First-principles data

Q: What does PBE give for bismuth incorporated on the tellurium sublattice in hexagonal HfWS2Te2 (P-6m2) (1/8 substitution)?
A: The density of states within about 0.4 eV of the Fermi level is 0.381 states/eV per atom.

Task: estimate the r2SCAN result for monoclinic Al4Cu3 (C2/m).
Answer: density of states within about 0.4 eV of the Fermi level 0.322 states/eV per atom

Q: What does LDA give for cubic Ga3Ta12Ge (Fm-3)?
A: The density of states within about 0.4 eV of the Fermi level is 1.151 states/eV per atom.

Q: What does PBE give for tetragonal Zn4TeSeO2 (P-42m) (remark: doubtful)?
A: The density of states within about 0.4 eV of the Fermi level is 0.086 states/eV per atom.

Q: What does optB88-vdW give for TiVO4 (Pc)?
A: The density of states within about 0.4 eV of the Fermi level is 0.357 states/eV per atom, the spin polarisation near the Fermi level is 88.13 % and the largest spin moment on one atom is 0.899 μB.

Task: estimate the PBE result for L10 AuPd (remark: doubtful).
Answer: density of states within about 0.4 eV of the Fermi level 0.697 states/eV per atom

Q: What does LDA give for tetragonal PbYPS (P4/mmm)?
A: The density of states within about 0.4 eV of the Fermi level is 0.101 states/eV per atom.

Task: estimate the LDA (VWN) result for tetragonal Ga4Fe2WMoGe4 (I-42m).
Answer: density of states within about 0.4 eV of the Fermi level 0.714 states/eV per atom, spin polarisation near the Fermi level -22.99 % and largest spin moment on one atom 1.578 μB